Computed values

GaAlSb2 in P-4m2, +3% uniaxial strain along [110] by PBE → mean transverse strain -0.871 %
CdMgO$_6$Sn$_2$ in R3, no. 146, uniaxial [1$\bar{1}$00] strain of +2% by PBEsol → mean transverse strain -0.657 %
AlGaInO$_6$Sc in R3, no. 146, uniaxial [0001] strain of -3% by PBE → mean transverse strain 0.724 %
Cd$_2$HgMg$_2$S$_5$ in R3m, no. 160, uniaxial [0001] strain of -1.5% by PBEsol → mean transverse strain 0.475 %
CMoNTi in P3m1, no. 156, uniaxial [0001] strain of +1% by PBE → mean transverse strain -0.374 %
Ruddlesden–Popper Sr3Ti2O7 in I4/mmm, -1.6% uniaxial strain along [110] by PBE → mean transverse strain 0.398 %
CaO$_6$PbTi$_2$ in P4mm, no. 99, uniaxial [110] strain of +1.5% by PBE → mean transverse strain -0.841 %
GeSi2N4 in R3m, +3% uniaxial strain along [0001] by PBE → mean transverse strain -0.278 %
LaPt$_5$ in P6/mmm, no. 191, uniaxial [1$\bar{1}$00] strain of +0.8% by r²SCAN → mean transverse strain -0.248 %
AuInO2 in R-3m, -2% uniaxial strain along [11-20] by r²SCAN → mean transverse strain 0.542 %
paraelectric lithium metatantalate, uniaxial [0001] strain of -1% by PBEsol → mean transverse strain 0.292 %
ordered In$_{0.4}$Ga$_{0.6}$As in I$\bar{4}$m2, no. 119, uniaxial [110] strain of +0.75% by PBEsol → mean transverse strain -0.249 %
AgIn in P$\bar{6}$m2, no. 187, uniaxial [11$\bar{2}$0] strain of +1.5% by PBE → mean transverse strain -0.482 %
BaK2S2 in P-3m1, +1% uniaxial strain along [11-20] by PBEsol → mean transverse strain -0.344 %
NiPt in R$\bar{3}$m, no. 166, uniaxial [0001] strain of +2.4% by PBEsol → mean transverse strain -0.551 %
HgSiNP in P3m1, -0.75% uniaxial strain along [11-20] by PBE → mean transverse strain 0.177 %
Mo3ReS6Se2 in P-6m2, No. 187, +0.5% [1-100] uniaxial strain by PBE+D3(BJ) → mean transverse strain -0.102 %
Ca2Si3C in R32, -1.2% uniaxial strain along [1-100] by PBE → mean transverse strain 0.391 %
Ba3Sn2 in P43212, -1% uniaxial strain along [001] by r²SCAN → mean transverse strain 0.281 %
S$_5$SeSn$_2$V in P3m1, no. 156, uniaxial [1$\bar{1}$00] strain of -1.6% by rev-vdW-DF2 → mean transverse strain 0.457 %
Cu2CoAl in P-3m1, +0.75% uniaxial strain along [0001] by PBE → mean transverse strain -0.165 %
CdK$_4$P$_2$ in R$\bar{3}$m, no. 166, uniaxial [0001] strain of +1% by LDA → mean transverse strain -0.203 %
CdTe$_3$Zn$_2$ in P3m1, no. 156, uniaxial [1$\bar{1}$00] strain of +2% by PBE → mean transverse strain -0.553 %
CoFe$_2$Ni in I$\bar{4}$m2, no. 119, uniaxial [110] strain of +1.2% by PBEsol → mean transverse strain -0.363 %